Relaxed structures from a DFT study of V on Si's site at the Si core of the 30° Shockley partial in SiC (F-43m)

They can include metastable forms and reference structures, such as a clean host or a free molecule. Learned potentials proposed many of the starting structures, and made any amorphous part.

The defect in the dipole's cell (C288Si287V, charge +1), relaxed in r2SCAN:
576
Lattice="16.4965 -15.1155 0.7512 15.6266 15.1155 -0.6638 0 0 12.3218" pbc="T T T"
C 9.607 7.227 -0.274
Si 20.339 5.348 -0.166
C 20.321 7.226 -0.172
Si 11.403 7.849 -0.191
Si 22.09 7.861 -0.227
C 11.421 9.748 -0.172
C 16.854 2.197 -0.054
Si 13.272 2.824 -0.092
Si 18.616 2.831 -0.079
C 13.223 4.71 -0.143
C 18.572 4.714 -0.123
Si 15.003 5.337 -0.122
C 14.986 7.224 -0.134
Si 16.766 7.85 -0.129
C 16.77 9.737 -0.105
Si 13.217 10.368 -0.11
Si 18.548 10.362 -0.124
C 18.567 12.247 -0.072
Si 11.667 0.299 0.041
Si 16.936 0.312 0.032
C 13.261 12.267 -0.041
Si 15.067 12.899 -0.022
C 9.974 -0.364 0.115
Si 9.988 -2.252 0.229
Si 20.634 -2.19 0.179
C 22.516 -5.338 0.317
C 24.309 -2.774 0.327
Si 8.252 -4.815 0.367
Si 24.307 -4.696 0.383
C 8.273 -2.995 0.361
C 6.462 -5.392 0.453
Si 4.706 -2.234 0.547
Si 26.128 -2.21 0.609
C 4.734 -0.338 0.658
Si 3.049 0.319 0.743
C 31.684 -0.319 0.839
C 26.27 -0.329 0.861
Si 29.937 0.326 0.88
C 3.236 2.21 0.914
Si 5.059 2.82 0.974
Si 26.521 2.889 1.121
C 5.098 4.713 1.058
C 26.551 4.757 1.175
Si 6.904 5.316 1.189
Si 8.706 7.865 1.239
C 7.368 -0.502 1.259
C 8.785 2.144 1.317
C 24.753 2.349 1.256
C 10.525 4.7 1.328
Si 22.992 5.391 1.288
C 22.983 7.255 1.297
Si 10.566 2.808 1.384
Si 21.268 2.849 1.402
C 15.903 4.711 1.426
C 21.236 4.729 1.366
Si 12.313 5.332 1.38
Si 17.676 5.34 1.416
C 12.303 7.225 1.363
C 17.657 7.224 1.407
Si 14.092 7.85 1.403
Si 19.431 7.851 1.379
C 14.103 9.744 1.429
C 19.43 9.731 1.398
Si 15.892 10.369 1.445
C 23.116 -0.304 1.521
C 14.181 2.195 1.473
C 19.516 2.205 1.467
Si 15.95 2.825 1.474
C 15.93 12.262 1.506
Si 17.72 12.895 1.495
C 12.525 -0.326 1.619
C 17.847 -0.318 1.584
Si 9.001 0.268 1.571
Si 14.279 0.309 1.583
Si 19.599 0.321 1.553
Si 24.758 0.536 1.562
C 14.402 -12.9 1.693
Si 16.193 -12.268 1.671
C 16.232 -10.38 1.731
Si 18.021 -9.753 1.742
Si 16.22 -4.719 1.738
C 16.174 -2.834 1.688
Si 12.609 -2.21 1.706
Si 17.942 -2.203 1.684
Si 12.696 -9.735 1.779
C 12.691 -7.858 1.798
C 18.032 -7.863 1.765
Si 14.466 -7.23 1.765
Si 19.82 -7.239 1.8
C 14.446 -5.347 1.753
C 19.811 -5.346 1.781
Si 10.888 -4.734 1.817
Si 21.597 -4.715 1.828
C 10.855 -2.853 1.781
C 21.561 -2.821 1.764
Si 7.359 -2.304 1.841
Si 23.338 -2.167 1.788
C 23.414 -7.888 1.918
Si 9.135 -7.247 1.898
C 9.125 -5.38 1.91
C 25.215 -5.335 1.962
Si 5.575 -4.763 2.009
C 5.589 -2.892 2.037
Si 27.019 -4.737 2.106
Si 5.798 0.273 2.114
C 27.048 -2.826 2.175
Si 28.868 -2.221 2.25
C 2.186 -0.325 2.276
Si 0.442 0.319 2.324
C 29.022 -0.308 2.399
V 27.187 0.287 2.53
C 5.989 2.153 2.505
C 27.38 2.223 2.667
Si 25.661 5.387 2.735
Si 7.817 2.743 2.78
Si 23.883 2.955 2.826
C 7.813 4.663 2.766
C 23.878 4.799 2.818
Si 9.607 5.317 2.84
C 9.607 7.227 2.807
C 22.163 2.227 2.944
C 13.219 4.707 2.938
Si 20.34 5.351 2.914
C 14.986 7.225 2.946
C 20.323 7.231 2.908
Si 11.402 7.851 2.889
Si 22.093 7.869 2.853
C 11.417 9.753 2.908
Si 22.213 0.339 3.047
C 11.483 2.183 2.966
C 16.856 2.198 3.025
Si 13.265 2.818 2.991
Si 18.617 2.833 3.001
C 18.574 4.716 2.956
Si 15.001 5.335 2.958
Si 16.768 7.852 2.951
C 16.776 9.741 2.974
Si 13.214 10.372 2.968
Si 18.558 10.367 2.956
C 13.25 12.275 3.036
C 18.599 12.259 3.006
C 15.192 -0.321 3.128
C 20.486 -0.31 3.121
Si 11.585 0.301 3.133
Si 16.944 0.312 3.11
Si 15.054 12.9 3.058
C 17.059 -12.902 3.202
Si 18.859 -12.274 3.213
C 13.511 -2.841 3.245
C 18.855 -2.832 3.249
Si 15.272 -2.205 3.216
C 9.791 -0.344 3.216
Si 13.549 -12.261 3.256
C 13.568 -10.377 3.305
C 18.905 -10.383 3.284
Si 20.703 -9.764 3.339
Si 15.352 -9.746 3.281
C 15.355 -7.86 3.302
Si 17.137 -7.233 3.302
C 11.786 -5.358 3.341
C 17.121 -5.346 3.288
Si 13.552 -4.722 3.294
Si 18.901 -4.72 3.304
Si 9.944 -2.22 3.314
Si 20.628 -2.195 3.265
C 10.033 -7.868 3.411
C 20.721 -7.866 3.355
Si 11.803 -7.234 3.35
Si 22.515 -7.243 3.431
C 22.52 -5.332 3.398
C 24.325 -2.757 3.411
C 6.455 -5.374 3.534
Si 8.217 -4.735 3.453
Si 24.314 -4.691 3.467
C 8.179 -2.818 3.452
Si 4.767 -2.243 3.623
Si 26.159 -2.224 3.734
C 4.946 -0.349 3.713
Si 3.147 0.304 3.805
C 31.641 -0.318 3.923
Si 29.898 0.336 3.999
Si 24.772 0.535 4
C 3.26 2.198 3.987
Si 5.074 2.809 4.047
C 26.38 -0.35 4.148
C 5.104 4.708 4.131
C 24.776 2.341 4.349
Si 26.528 2.911 4.252
C 26.55 4.771 4.256
Si 6.906 5.316 4.266
Si 8.707 7.867 4.32
C 8.751 2.126 4.416
C 10.517 4.691 4.41
C 21.233 4.731 4.447
Si 22.99 5.394 4.377
C 12.301 7.223 4.442
C 22.982 7.257 4.376
C 19.512 2.206 4.547
Si 10.552 2.794 4.471
Si 21.263 2.851 4.488
C 15.904 4.711 4.506
Si 12.31 5.328 4.461
Si 17.676 5.339 4.496
C 17.656 7.223 4.487
Si 14.091 7.85 4.482
Si 19.43 7.849 4.46
C 14.103 9.745 4.505
C 19.427 9.728 4.482
Si 15.892 10.37 4.522
C 23.195 -0.272 4.591
Si 14.284 0.309 4.645
Si 19.586 0.321 4.644
C 14.183 2.194 4.55
Si 15.952 2.825 4.553
C 15.931 12.262 4.577
Si 17.722 12.896 4.565
C 12.533 -0.328 4.667
C 17.838 -0.318 4.669
C 14.393 -12.894 4.781
Si 16.187 -12.264 4.754
C 16.23 -10.378 4.813
Si 18.019 -9.749 4.824
C 18.032 -7.86 4.846
Si 14.467 -7.228 4.848
C 14.446 -5.346 4.836
Si 16.22 -4.719 4.821
C 10.856 -2.858 4.836
C 16.172 -2.834 4.771
C 21.574 -2.809 4.844
Si 12.61 -2.213 4.773
Si 17.939 -2.203 4.767
Si 8.929 0.261 4.823
Si 12.696 -9.731 4.865
C 12.692 -7.855 4.881
Si 19.821 -7.235 4.882
C 19.815 -5.341 4.862
Si 10.889 -4.737 4.883
Si 21.603 -4.707 4.911
Si 23.359 -2.146 4.876
C 23.416 -7.888 4.997
Si 9.135 -7.248 4.959
C 9.125 -5.384 4.955
C 25.218 -5.333 5.044
Si 5.572 -4.768 5.101
C 5.576 -2.901 5.149
Si 7.336 -2.297 5.102
Si 27.023 -4.736 5.196
C 27.061 -2.836 5.279
Si 28.877 -2.21 5.349
C 2.198 -0.323 5.317
Si 0.449 0.319 5.381
Si 5.721 0.29 5.366
C 29.006 -0.312 5.524
C 5.956 2.177 5.603
C 7.34 -0.49 5.681
Si 27.269 0.353 5.655
C 27.379 2.237 5.747
C 7.807 4.671 5.848
Si 25.653 5.394 5.82
Si 7.798 2.758 5.871
Si 23.886 2.913 5.905
C 23.879 4.78 5.894
Si 9.605 5.319 5.922
C 9.608 7.228 5.887
Si 22.09 7.861 5.934
C 11.5 2.184 6.045
C 22.158 2.227 6.02
C 13.223 4.71 6.017
C 18.572 4.714 6.038
Si 15.003 5.337 6.038
Si 20.338 5.349 5.996
C 14.986 7.225 6.026
C 20.321 7.226 5.989
Si 11.404 7.849 5.97
Si 16.766 7.851 6.031
C 11.423 9.747 5.989
Si 18.548 10.362 6.036
Si 22.254 0.348 6.11
C 16.853 2.197 6.107
Si 13.272 2.824 6.069
Si 18.615 2.832 6.083
C 16.77 9.738 6.054
Si 13.22 10.369 6.05
C 18.567 12.248 6.087
C 13.267 12.263 6.119
Si 15.069 12.898 6.139
C 15.175 -0.32 6.211
C 20.505 -0.304 6.184
Si 11.668 0.299 6.202
Si 16.935 0.312 6.193
C 17.062 -12.903 6.275
Si 13.532 -12.254 6.346
Si 18.863 -12.275 6.287
C 13.501 -2.836 6.327
C 18.858 -2.83 6.328
Si 15.265 -2.204 6.297
Si 20.631 -2.189 6.341
C 9.974 -0.364 6.276
C 13.568 -10.372 6.389
C 18.907 -10.384 6.358
Si 20.705 -9.768 6.415
Si 15.35 -9.745 6.364
C 15.356 -7.859 6.383
C 20.722 -7.869 6.434
Si 11.798 -7.228 6.432
Si 17.138 -7.232 6.383
C 11.777 -5.351 6.423
C 17.122 -5.346 6.368
Si 13.547 -4.719 6.375
Si 18.903 -4.718 6.385
Si 9.988 -2.253 6.39
C 10.023 -7.852 6.492
Si 22.516 -7.244 6.511
C 22.52 -5.333 6.478
Si 8.252 -4.815 6.527
Si 24.314 -4.685 6.548
C 8.273 -2.995 6.521
C 24.322 -2.759 6.493
C 6.462 -5.392 6.614
Si 4.706 -2.234 6.707
Si 26.148 -2.176 6.813
C 4.734 -0.338 6.817
Si 3.049 0.319 6.903
C 31.685 -0.321 7.002
C 26.306 -0.285 7.132
Si 29.938 0.322 7.063
C 3.237 2.21 7.074
Si 5.059 2.82 7.135
C 5.098 4.713 7.219
Si 26.521 2.904 7.311
C 26.545 4.77 7.335
C 7.368 -0.503 7.419
C 24.752 2.35 7.422
Si 6.904 5.317 7.35
Si 8.708 7.869 7.4
C 8.785 2.144 7.478
Si 10.566 2.808 7.545
C 10.525 4.7 7.488
C 21.235 4.729 7.528
Si 12.314 5.331 7.541
Si 22.992 5.391 7.452
C 12.304 7.223 7.523
C 22.983 7.256 7.458
Si 19.431 7.851 7.54
C 14.181 2.195 7.634
C 19.516 2.205 7.628
Si 15.951 2.826 7.635
Si 21.268 2.848 7.567
C 15.903 4.711 7.587
Si 17.676 5.34 7.578
C 17.657 7.224 7.567
Si 14.092 7.85 7.564
C 14.105 9.742 7.589
C 19.429 9.731 7.559
Si 15.892 10.368 7.606
C 17.847 -0.318 7.745
C 23.091 -0.309 7.654
Si 9.001 0.268 7.732
Si 14.28 0.31 7.744
Si 19.6 0.321 7.715
C 15.933 12.26 7.666
Si 17.721 12.894 7.655
Si 16.189 -12.268 7.834
C 16.173 -2.833 7.849
Si 17.941 -2.203 7.845
C 12.525 -0.325 7.78
Si 24.727 0.532 7.76
C 14.404 -12.899 7.856
C 16.232 -10.38 7.893
Si 18.02 -9.753 7.904
Si 12.691 -9.731 7.944
C 18.032 -7.863 7.926
Si 14.466 -7.228 7.927
C 14.446 -5.346 7.914
C 19.811 -5.346 7.942
Si 16.22 -4.718 7.9
C 10.855 -2.853 7.942
C 21.557 -2.823 7.924
Si 12.609 -2.209 7.867
Si 23.332 -2.16 7.945
C 12.691 -7.854 7.959
Si 19.82 -7.238 7.961
Si 10.888 -4.733 7.978
Si 21.597 -4.714 7.99
Si 7.358 -2.304 8.001
C 23.415 -7.887 8.079
Si 9.134 -7.245 8.06
C 9.124 -5.379 8.071
C 25.22 -5.332 8.123
Si 5.575 -4.763 8.169
C 5.588 -2.892 8.197
Si 27.025 -4.731 8.269
C 27.067 -2.836 8.341
Si 5.798 0.273 8.274
Si 28.885 -2.217 8.419
C 2.192 -0.326 8.436
Si 0.449 0.317 8.485
C 29.034 -0.321 8.574
Si 27.305 0.328 8.669
C 5.988 2.153 8.665
C 27.382 2.227 8.811
Si 7.817 2.743 8.941
C 7.813 4.662 8.927
Si 25.66 5.391 8.897
Si 23.888 2.951 8.991
C 23.877 4.801 8.979
Si 9.606 5.317 9.001
C 9.608 7.226 8.967
Si 11.403 7.849 9.049
Si 22.093 7.869 9.014
C 11.483 2.183 9.127
C 22.165 2.224 9.106
C 13.219 4.706 9.099
C 18.574 4.716 9.117
Si 15.001 5.335 9.12
Si 20.341 5.351 9.076
C 14.986 7.224 9.108
C 20.323 7.231 9.069
Si 16.768 7.852 9.112
C 11.421 9.746 9.068
C 16.776 9.741 9.136
Si 13.216 10.368 9.131
Si 18.558 10.367 9.117
Si 22.223 0.333 9.206
C 16.857 2.198 9.187
Si 13.265 2.818 9.152
Si 18.617 2.832 9.163
C 13.26 12.262 9.201
C 18.599 12.259 9.167
Si 15.06 12.896 9.221
C 15.194 -0.32 9.29
C 20.489 -0.31 9.283
Si 11.585 0.301 9.294
Si 16.947 0.313 9.272
C 17.061 -12.903 9.362
Si 13.533 -12.26 9.416
Si 18.859 -12.274 9.373
C 18.906 -10.383 9.444
Si 15.349 -9.746 9.442
C 17.121 -5.346 9.449
C 13.512 -2.84 9.407
C 18.854 -2.832 9.41
Si 15.272 -2.205 9.378
Si 20.627 -2.196 9.425
C 9.79 -0.344 9.377
C 13.568 -10.373 9.466
Si 20.703 -9.764 9.499
C 15.355 -7.859 9.463
C 20.721 -7.866 9.516
Si 11.803 -7.232 9.512
Si 17.137 -7.233 9.463
C 11.786 -5.357 9.503
Si 13.553 -4.721 9.455
Si 18.901 -4.72 9.465
Si 9.944 -2.219 9.475
C 10.032 -7.864 9.573
Si 22.516 -7.242 9.591
C 22.521 -5.331 9.558
Si 8.217 -4.735 9.615
Si 24.316 -4.682 9.625
C 8.179 -2.818 9.613
C 24.331 -2.751 9.567
C 6.455 -5.373 9.695
Si 4.768 -2.243 9.784
Si 26.178 -2.191 9.879
C 4.947 -0.35 9.875
Si 3.15 0.303 9.966
C 31.66 -0.323 10.087
Si 29.919 0.319 10.14
Si 24.777 0.526 10.124
C 3.261 2.198 10.148
C 26.424 -0.321 10.196
Si 5.074 2.809 10.208
C 5.104 4.707 10.291
Si 26.538 2.905 10.382
C 26.552 4.771 10.415
Si 6.906 5.315 10.426
C 24.783 2.341 10.507
Si 22.991 5.394 10.536
C 22.982 7.258 10.538
Si 8.707 7.867 10.479
C 8.75 2.125 10.577
Si 10.552 2.794 10.632
Si 21.266 2.848 10.647
C 10.517 4.691 10.571
C 21.234 4.73 10.608
Si 12.31 5.327 10.622
C 12.301 7.221 10.604
C 17.656 7.223 10.648
Si 14.091 7.848 10.645
Si 19.43 7.849 10.621
C 19.427 9.728 10.644
C 14.183 2.195 10.711
C 19.514 2.205 10.709
Si 15.952 2.825 10.714
C 15.903 4.711 10.667
Si 17.676 5.339 10.657
C 14.104 9.742 10.669
Si 15.893 10.368 10.685
C 15.933 12.26 10.742
Si 17.723 12.895 10.728
C 12.533 -0.328 10.828
C 17.842 -0.318 10.833
C 23.203 -0.275 10.765
Si 14.284 0.309 10.806
Si 19.594 0.321 10.806
C 14.397 -12.901 10.935
Si 16.184 -12.267 10.913
C 16.173 -2.833 10.933
Si 12.61 -2.212 10.934
Si 17.94 -2.203 10.928
C 16.23 -10.379 10.973
Si 18.018 -9.75 10.984
Si 12.695 -9.73 11.023
C 12.693 -7.853 11.042
C 18.032 -7.86 11.006
Si 14.467 -7.228 11.009
Si 19.821 -7.236 11.042
C 14.447 -5.346 10.997
C 19.814 -5.342 11.022
Si 10.889 -4.737 11.045
Si 16.22 -4.718 10.982
C 10.856 -2.858 10.997
C 21.573 -2.811 11.003
Si 23.358 -2.147 11.028
Si 8.928 0.26 10.984
Si 9.135 -7.248 11.121
C 9.126 -5.384 11.117
Si 21.602 -4.708 11.069
C 23.415 -7.889 11.158
C 25.217 -5.335 11.203
Si 5.572 -4.768 11.262
Si 27.023 -4.74 11.349
C 5.576 -2.901 11.311
Si 7.336 -2.297 11.263
C 27.061 -2.846 11.425
Si 28.878 -2.216 11.501
C 2.203 -0.324 11.481
Si 0.455 0.317 11.539
Si 5.721 0.29 11.528
C 29.017 -0.319 11.669
Si 27.275 0.332 11.737
C 7.34 -0.49 11.843
C 5.956 2.177 11.764
C 27.382 2.224 11.89
Si 7.798 2.757 12.032
C 7.807 4.671 12.009
Si 25.657 5.388 11.973
Si 23.892 2.913 12.052
C 23.882 4.78 12.054
Si 9.604 5.318 12.082
C 11.499 2.184 12.206
C 22.163 2.227 12.182
Si 22.268 0.348 12.272
C 17.064 -12.904 12.435
Si 18.863 -12.275 12.447
C 15.176 -0.32 12.372
C 20.516 -0.305 12.353
Si 13.532 -12.261 12.494
C 13.569 -10.376 12.546
C 18.907 -10.385 12.519
Si 15.35 -9.746 12.522
C 15.356 -7.86 12.544
Si 17.138 -7.233 12.543
C 17.123 -5.346 12.529
Si 13.547 -4.719 12.536
Si 18.903 -4.718 12.545
C 13.501 -2.836 12.488
C 18.86 -2.83 12.489
Si 15.265 -2.204 12.458
Si 20.704 -9.769 12.576
C 20.721 -7.87 12.595
Si 11.799 -7.23 12.592
C 11.777 -5.351 12.584
C 10.025 -7.856 12.655
Si 22.514 -7.247 12.671
